NiCoGeSi (space group Pmm2, No. 25), +1.2% isotropic strain within the (010) plane | PBEsol | longest Ni bond length in the first coordination shell 2.412 angstrom | ε_zz (z normal to the (010) plane) -1.667 %
AlCo (space group R-3m, No. 166), +0.5% isotropic strain within the (0001) plane | PBE | cell volume per atom 13.1 Å³ per atom
LuTlO2 (space group R-3m, No. 166) | PBEsol | electron effective mass 0.61 m₀
MoNb (space group Cmmm, No. 65), +3% isotropic strain within the (100) plane | PET-OMat-S (machine-learned potential) | strain energy E_s 31.65 meV/atom | direction-averaged in-plane stress σ_ip (positive for tension) 9.784 GPa
VSnN2 (space group R-3m, No. 166) | PBE | formation energy -0.06 eV per atom
VBiSe4 (space group P-6m2, No. 187) | optB88-vdW | DOS at the Fermi level 0.444 states/eV per atom | near-E_F spin polarization 21.02 % | highest spin moment of any atom 1.220 Bohr magnetons
ordered Ga0.75Al0.25As (space group P3m1, No. 156), (0001)-plane biaxial strain: +1.5%, cell clamped out of plane | PBEsol (remark: doubtful) | strain energy E_s 5.475 meV/atom
Ni6CoMn (space group R-3m, No. 166) | r2SCAN | calculated band gap E_g 0.00 eV